{"formula": "NaBa₃RhO₆", "sg": "No. 167", "xc": "r²SCAN", "magnetic moment per atom [Bohr magnetons per atom]": 0.18}
{"formula": "La₆SbP₂Te₃", "sg": "No. 12", "xc": "r2SCAN+rVV10", "volume-specific absorption cross-section σ_abs/V of a small sphere in H₂O (400–700 nm) [μm²/μm³]": 8.5, "volume-specific absorption cross-section σ_abs/V of a small sphere in H₂O (700–1350 nm) [μm²/μm³]": 15}